Calculated properties

Crystal, Space group, Theory, Result
BiMnO4, "P2/c, No. 13", hybrid DFT (HSE06), max. abs. magnetic moment per Mn atom (within atomic spheres) 2.62 Bohr magnetons
Li4Fe2WTeO12, P1, hybrid DFT (HSE06), max. abs. magnetic moment per Fe atom (within atomic spheres) 3.32 Bohr magnetons; max. abs. magnetic moment per O atom (within atomic spheres) 0.15 Bohr magnetons
Sr2CoReO6, P21/c, hybrid DFT (HSE06), max. abs. magnetic moment per Co atom (within atomic spheres) 2.62 Bohr magnetons; max. abs. magnetic moment per Re atom (within atomic spheres) 0.42 Bohr magnetons
Ba3Fe2IrO9, "P-3m1, No. 164", hybrid DFT (HSE06), max. abs. magnetic moment per Fe atom (within atomic spheres) 3.88 Bohr magnetons; max. abs. magnetic moment per Ir atom (within atomic spheres) 1.25 Bohr magnetons; max. abs. magnetic moment per O atom (within atomic spheres) 0.23 Bohr magnetons